DFT results

## 180° DW on (010) in o-HfO₂ (Pca21), with the tetragonal pattern reversed and the polar layers in register, which is locally Pbca
PBEsol results
remark: not checked against measurements
polarization change across the domain wall, O staying in its cation tetrahedron: 108.7 μC cm⁻²

## 180° DW on (100) in o-ZrO₂ (Pca21), tetragonal arrangement kept, polar layers translated by half a lattice period, biaxial strain -2% across the polar direction
r2SCAN+rVV10 results
remark: not checked against measurements
polarization change across the domain wall, O staying in its cation tetrahedron: 121.3 μC cm⁻²
excess thickness due to the domain wall: -10 pm

## 180° ferroelectric domain wall lying in the (314̄0) plane of wurtzite CuI, kinked IDB*, kink spacing 3½ cells, migrating by kink motion
r2SCAN+rVV10 results
remark: not checked against measurements
domain-to-domain polarization change, ΔP: 53.3 μC cm⁻²

## 180° ferroelectric domain wall lying in the (213̄0) plane of wurtzite AgI, kinked IDB*, kink spacing 2½ cells, migrating by kink motion
r2SCAN+rVV10 results
remark: not checked against measurements
domain-to-domain polarization change, ΔP: 43.6 μC cm⁻²